Formula & Case & Theory & Remark & Activation energy of diffusion [eV] \\
\hline
an extra Cl atom in amorphous Ta50Si20N30 & in one cell, at the highest saddle of the easiest endless path, with nearby atoms Si 2.26, Ta 2.39, Ta 2.45, Si 2.46, Ta 2.47, Ta 2.65 Å away, without zero-point energy & PBEsol on rescaled r2SCAN geometries & not checked against measurements; a site's energy may be too low, if the glass itself settled; a most stable site has a host atom moved to another place, and a lower one may have been missed; a lower path may have been missed; for H in metallic glasses such barriers are mostly above the measured ones; a learned potential made the glass & 4.62 \\
single N atom inserted into amorphous Ti35Si22N43 & mean over sampled cells, zero-point vibrations neglected & RPBE on rescaled r2SCAN geometries & not checked against measurements; a most stable site has a host atom moved to another place, and a lower one may have been missed; exchange with the host's own atoms wasn't searched, and may be easier; for H in metallic glasses such barriers are mostly above the measured ones; a learned potential made the glass & 2.25 \\